- MnRu3Ga4 (P4/mmm), on the lattice of MnFe3Ga4: r²SCAN electronic DOS in a window of about ±0.2 eV centered on the Fermi energy 0.542 states/eV per atom, spin polarisation near the Fermi level 0.10 %, highest spin magnetic moment among all atomic sites 2.494 μ_B
- TaNb2W3Al2 (C2): GGA-PBEsol electronic DOS in a window of about ±0.2 eV centered on the Fermi energy 0.969 states/eV per atom